Computed values

Compound & Symmetry & Case & Functional & Remark & Result \\
\hline
LaY₄Ag & P4/mmm & Cd-on-Ag substitution, 1 in 4 & mBEEF & doubtful: it includes the strain energy of another functional's geometry & energy of substitution -0.05 eV \\
(010)-oriented HfNbTi₂O₈ surface & Cmmm & 10.0 Å film & r2SCAN meta-GGA & doubtful & maximum spin magnetic moment on a single atom 0.667 Bohr magnetons \\